OFR2 run on Cr2Al (P-3m1), spins up-up-down finished: V/N = 12.0 A^3/atom